1. ZrCoZn (#63): r²SCAN formation energy from the elements -0.30 eV atom⁻¹
2. R-3m NaScO2(10-14) on P-3m1 MgCl2(0001), fit 2: r2SCAN+rVV10 with HSE06 band edges valence band lineup (film measured from the substrate) 3.10 eV, conduction band lineup (film measured from the substrate) 1.88 eV